DFT results

TiSiC2 in P63mc, +2.4% shear strain between [0001] and [11-20] by DFT-PBEsol => mean NN distance 1.912 angstrom, minimum distance from Ti to its nearest neighbors 1.963 angstrom, longest Ti–neighbour distance in the first coordination sphere 2.103 angstrom
AuInNb in P6₃/mmc, at the lattice parameters of NbAuAl by DFT-r2SCAN => mean NN distance 2.688 angstrom, mean distance between the indium site and the 3 closest atoms 2.562 angstrom